First-principles data

Fe12Mg2P7 [#6] was studied in r²SCAN, where its average Bader volume per Mg atom equals 5.5 Å^3, its average Bader volume per Fe atom equals 10.8 Å^3 and its average Bader volume per P atom equals 17.0 Å^3.

Within r²SCAN+U, CoZnCa3O6 [#15] is found to have a Zn 3d PDOS per atom integrated over occupied states of 9.9, a band center ε_3d − E_VBM of occupied Zn states of -4.68 eV, a Co 3d PDOS per atom integrated over occupied states of 6.9, a band center ε_3d − E_VBM of occupied Co states of -3.53 eV, an O 2p PDOS per atom integrated over occupied states of 5.2 and a band center ε_2p − E_VBM of occupied O states of -2.20 eV.

Within r²SCAN+U, CsUF6 [R-3] is found to have a VBM offset between the two spin channels of 2.16 eV and a conduction band edge splitting ΔEc between spin channels of 0.05 eV.

Within HSE06, C14H17NO3 [#9] is found to have a calculated min. direct gap of 3.98 eV and a calculated energy gap including spin-orbit interaction of 3.96 eV.